First-principles data

Task: estimate the HSE06 result for CsNaZn2AsP in Pm (2 + 2 superlattice).
Answer: average nearest-neighbor distance around P (CN = 4) 2.520 Å and average nearest-neighbor distance around As (CN = 4) 2.605 Å